Calculations on Li2SnF6 (P321) (+2% biaxial strain in the (10-10) plane, other dimensions held) with HSE06 (remark: doubtful) yield a directionally averaged hole effective mass (harmonic mean) of 6.634 m_e.